Calculated properties

## AlYCaO₄ in No. 107
r2SCAN meta-GGA results
cell volume per atom: 11.2 Å^3/atom

## Cr₃MnO₆ in No. 4, (001) slab
r2SCAN meta-GGA results
remark: on (001), next to Cr and O
dissociative adsorption barrier of gas-phase H₂ (r2SCAN): 0.5 eV
r2SCAN H₂* dissociation barrier: 0.78 eV
energy of the H₂ dissociation transition state with the r2SCAN functional: 0.50 eV
adsorption energy ΔE_ads of H₂ dissociated into neighboring fragments, calculated with r2SCAN: -0.08 eV